DFT results

According to Boltzmann equation in PET-MAD, on a structure that the potential relaxed and DFT didn't, with Al's mass set to 69.7, ordered Ga<sub>0.75</sub>Al<sub>0.25</sub>N in #121 (temperature: 300, mass of: Al, mass: 69.7) has a relative coherence contribution to the lattice thermal conductivity at 300 K (BTE, machine-learned potential, mass of one element modified) of 0.20 %, a four-phonon scattering fraction for heat-carrying phonons at 300 K (BTE, MLIP, one element's mass changed) of 6.0 %, a phonon mean free path at 50% cumulative lattice thermal conductivity at 300 K (BTE, machine-learning potential, one element's mass changed) of 256.6 nm, a phonon BTE thermal conductivity in the a direction at 300 K from an ML potential with a modified mass for one atomic species of 191.66 W m-1 K-1, a κ<sub>L</sub> along b at 300 K (BTE, MLIP, one element's mass modified) of 191.66 W m-1 K-1 and a c-axis lattice thermal conductivity κ<sub>l</sub> at T = 300 K from Boltzmann transport with a machine-learning force field (MLFF) and a modified mass for one atomic species of 174.80 W m-1 K-1.